{"compound": "MgO(100) surface without adsorbates", "system": "one impact of a neutral 35 eV Ar atom, perpendicular impact 0.1 Å from the topmost atom (O), trajectory 0.09 Å from O at the top and 0.10 Å from Mg at −2.1 Å relative to the top, substrate T = 0 K, at the time of greatest force on the projectile", "method": "r2SCAN molecular dynamics", "remark": "one trajectory, not a mean", "net force on the projectile [eV/Å]": 27.9, "projectile–nearest O distance [Å]": 1.51, "depth of the impinging particle referenced to the topmost atom of the host (positive downwards) [Å]": -1.20}
{"compound": "Os2Al3", "space_group": "I4/mmm", "system": "free-standing 0.44 nm thick (110) film, 2 atomic layers, 300 K, current along [1-10]", "method": "RPBE on rescaled r2SCAN geometries", "remark": "not checked against measurements", "Sharvin conductance per unit width with EF shifted by -0.2 eV [G₀/nm]": 3.10, "Sharvin conductance per unit width with EF shifted by -0.1 eV [G₀/nm]": 2.92, "Sharvin conductance per unit width with EF shifted by +0.1 eV [G₀/nm]": 1.58, "Sharvin conductance per unit width with EF shifted by +0.2 eV [G₀/nm]": 2.02}
{"compound": "hydroxylated α-cristobalite SiO2(101) with 4.9 single silanols per nm²", "system": "reaction O-SiH(NMe2)2* + NH3 → O-SiH(NH2)(NMe2)* + HNMe2 (co-reactant's ligand exchange; following O-H* + SiH(NMe2)3 → O-SiH(NMe2)2* + HNMe2; the grafted Si is bonded to one O of the surface), 1.63 nm² surface cell", "method": "ωB97M-V//r2SCAN+rVV10 with a CCSD(T) cluster correction", "remark": "r2SCAN+rVV10 missed its lab check on barriers; a higher saddle may lie on the way; the saddle covers only a later part of the step; the saddle covers only part of the step; the saddle may be that of another motion", "Ea,rev (largest minimum-to-saddle rise) [eV]": 0.58}
{"compound": "amorphous In-Ga oxide (In:Ga = 1:1)", "system": "O atom (bonded to 1 In and 2 Ga; 3.28 Å from the defect) at an O vacancy with one H 3.3 Å away (charge -1; as H on metal; the missing O was bonded to 1 In and 2 Ga; the metals nearest to the vacant site are In at 1.5 Å, Ga at 1.7 Å, Ga at 2.7 Å, Ga at 3.5 Å and In at 3.7 Å)", "method": "LAK on r2SCAN geometries", "remark": "such values missed their lab check; a learned potential made the glass; metals trap two of the electrons, and in HSE06 such forms are almost never as stable as charge +1", "¹⁷O NMR quadrupolar coupling parameter C_Q [MHz]": 4.82}